{"compound": "Co2PtSi2", "space_group": "P4/mbm", "system": "(100) surface, 16.5 Å film", "method": "MACE-MPA-0 (machine-learned potential)", "γ_surf [J/m2]": 1.8}
{"compound": "Ba2HgSb2", "space_group": "Cmc21", "system": "(100) surface, 9.7 Å film", "method": "GAM", "E_vac − E_VBM [eV]": 3.6}
{"compound": "CuInHf2O6", "space_group": "R3, rhombohedral", "system": "neutral hafnium-site vacancy (site 1 of 2), 40 atoms per supercell", "method": "HSE06+D3(BJ)", "theoretical energy gap between occupied and unoccupied states [eV]": 1.826, "net μ_spin per cell [Bohr magnetons]": 4, "maximum atom-resolved spin moment [Bohr magnetons]": 0.819}
{"compound": "VW3N4(100)", "space_group": "Imm2, orthorhombic", "system": "4.2 Å thick film", "method": "DFT-PBEsol", "theoretical energy gap [eV]": 0.0}